Simulation summary

EtSH adsorbed on Pt(111), with a quarter layer of O in fcc hollows (2×2), molecular adsorption, coverage 0.94 nm⁻² by r2SCAN+rVV10 -> shortest interfacial S-Pt bond, adsorbate S to substrate Pt 2.31 Å, min. d(H···O), H-bond with the adsorbed molecule's S-H as the donor 2.27 Å, largest change in S-C bond length on adsorption 0.011 Å